Task: estimate the r2SCAN, for the best-conducting or the mean polarisation result for Ca₂MgTl₃ (P3̄m1).
Answer: energy of the lowest plasmon for the best-conducting or the mean polarisation 10.68 eV

Q: What does PBEsol, for the best-conducting or the mean polarisation give for CdMg₂ (I4/mmm) (wavelength: 633, thickness: 10)?
A: The energy of the lowest plasmon for the best-conducting or the mean polarisation is 8.97 eV.

Task: estimate the r2SCAN+rVV10, for the best-conducting or the mean polarisation result for BiSe₂Ta (P6̄m2) (wavelength: 633, thickness: 10).
Answer: energy of the lowest plasmon for the best-conducting or the mean polarisation 19.60 eV

Q: What does r2SCAN, for the best-conducting or the mean polarisation give for CN₂Na₅ (R3̄m)?
A: The energy of the lowest plasmon for the best-conducting or the mean polarisation is 3.69 eV.

Task: estimate the r2SCAN+rVV10, for the best-conducting or the mean polarisation result for N₂SZr₃ (P6₃/mmc) (remark: above a zero of ε1 at 0.39 eV that is too damped to count).
Answer: energy of the lowest plasmon for the best-conducting or the mean polarisation 15.71 eV

Q: What does r2SCAN+rVV10, for the best-conducting or the mean polarisation give for C₂Y₃ (P3̄m1)?
A: The energy of the lowest plasmon for the best-conducting or the mean polarisation is 12.30 eV.

Task: estimate the r2SCAN, for the best-conducting or the mean polarisation result for Al₂CuNi (P4/mmm) (remark: above a zero of ε1 at 1.47 eV that is too damped to count).
Answer: energy of the lowest plasmon for the best-conducting or the mean polarisation 17.48 eV

Task: estimate the r2SCAN, for the best-conducting or the mean polarisation result for Bi₂TeTh (Cmcm).
Answer: energy of the lowest plasmon for the best-conducting or the mean polarisation 15.80 eV